Computed values

crystal & symmetry & functional & density [g/cm³] & cohesive energy [eV/atom] & states at Fermi level [per eV per atom] \\
\hline
trigonal Zr$_6$N$_7$Te$_2$ & P-3m1 & r2SCAN & 6.44 & 6.41 & 0.093 \\